Computed values

When a surface Ru atom (bonded to 6 Al and 4 Ru, and to O of the adsorbate; level with the adsorbate-free surface's top heavy atom) beside intact adsorbed CF3COOH on bare RuAl(110) (coverage 1.00 per nm²) is calculated with r2SCAN on r2SCAN+rVV10 geometries, the ground-state Bader charge of Ru is -1.52 e and the Bader charge of Ru with the core hole (hole charge included) is -1.39 e. We ran r2SCAN on r2SCAN+rVV10 geometries on a surface Ru atom (bonded to H and 9 Ru, and to Si of the adsorbate; 1.1 Å below the adsorbate-free surface's top heavy atom) beside reacted SiH2I2 (split into HISi (on O and Ru), H (on Ru) and I (on Ru)) on (2×2)-O/Ru(0001) (0.25 ML, hcp hollow) (surface concentration Γ = 0.99 nm⁻²) (remark: other products may be lower) and found that its ground-state Bader charge of Ru is -0.24 e and its Bader charge of Ru with the core hole (hole charge included) is -0.53 e. When Ru migration by the vacancy mechanism in TiTaN2 (I41/amd) (an ordered alloy, on N's site, paired with a vacancy of N) is calculated with r2SCAN, the Bader charge of Ru in the lowest-energy configuration is -1.52 e, the magnetic moment of the ruthenium atom in the minimum-energy configuration is 0.0 μ_B, the relaxation volume in the lowest-energy state is 12.3 Å³, the shortest Ru-Ti distance in the lowest-energy state is 2.17 Å and the shortest Ru-Ta distance in the lowest-energy state is 2.44 Å. We ran r2SCAN on an additional Ru atom in organosilicate glass (SiCOH) with a 25% fraction of CH₂ bridging groups (q = +1, average of the lowest-energy sites of the cells) (remark: the glass is a bond-switching model) and found that its atoms-in-molecules (AIM) charge on Ru is 0.79 e and its net magnetic moment (spin) is 3 μ_B.